compound & space group & system & theory & wavenumber below which vibrational modes carry 50% of the heat current [cm-1] & wavenumber below which vibrational modes carry 90% of the heat current [cm-1] \\
\hline
PdP$_{2}$O$_{7}$ & P2$_{1}$/c, monoclinic & temp. 300 K & r2SCAN meta-GGA & 57 & 154 \\
CaTi$_{2}$O$_{5}$ & Pbam, orthorhombic & temp. 300 K & r2SCAN meta-GGA & 75 & 306 \\
LiGaRh$_{4}$O$_{8}$ & F$\bar{4}$3m, cubic & temp. 600 K & r2SCAN meta-GGA & 75 & 167 \\
mackinawite (FeS) & P4/nmm & at 600 K & r2SCAN+rVV10 & 57 & 131 \\